Calculated properties

Q: What does GGA-PBE give for a sheet of GaSe (+3% uniaxial strain in its plane, at right angles to a shortest lattice vector)?
A: The lowest optical phonon at the zone centre (negative if imaginary) is 53.42 cm⁻¹.

Q: What does PBE+D3(BJ) give for TlIn2P3 in P3m1 (+3% uniaxial strain along [1-100])?
A: The energy relative to the unstrained cell is 5.542 meV/atom and the uniaxial stress, positive in tension is 2.302 GPa.

Q: What does MACE-MPA-0 (machine-learned potential) give for LiNiOS in #160?
A: The volume is 12.0 Å³ per atom.

Task: estimate the r²SCAN result for Y2SnTiO6 in R32 (remark: doubtful).
Answer: mean electron mass 4.55 electron masses